We ran ωB97M-V/SMD//B3LYP-D4 with 12 explicit outer waters on [Cu(C$_2$H$_8$N$_2$)(OH)] dissolved in water (T-shaped, singlet, ligand bound by 2 amine N; ligand, in any protonation state: ethylenediamine) and found that its sum of IAO charges on the outer-shell water molecules is -0.17 e. We ran transition-state theory on optB88-vdW//r2SCAN+rVV10 on the reaction MoO2(acac)2 → C10H13MoO6* + H* (by C-H scission; MoO2(acac)2 = bis(acetylacetonato)dioxomolybdenum) at a full inhibitor layer of butanethiol (bound by BuSH → C4H9S* + ½ H2; 5.9 per nm²), less one molecule per cell, on clean Mo(110) surface (surface cell area 1.54 nm², p = 10 Pa) (remark: not checked against measurements; a product has no bond to the surface, and might desorb; an unconfirmed saddle; with estimated vibrations) and found that its log10(k_−1/s⁻¹) for the reverse step at 250 °C is 5.4. When non-polar orthorhombic (Pbcn) HfO2 with B on 6.25% of the cation sites and compensating vacancies on 1.56% of the O sites (stress-free, one quasi-random Hf30B2O63 cell) is calculated with r2SCAN (remark: not checked against measurements), the relative energy with respect to the ferroelectric Pca2_1 phase is 65.5 meV per formula unit. When a (001)-oriented anatase TiO$_2$/SiO$_2$ superlattice (alternating layers 1 and 1 cation planes thick, no external stress, I$\bar{4}$m2 structure, ideal anatase setting with a ≤ b) is calculated with r2SCAN+rVV10 (remark: not checked against measurements), the unit-cell edge length a is 3.592 Å, the b-axis length is 3.592 Å, the cell parameter along the c axis is 9.258 Å and the V/Z is 29.87 Å3.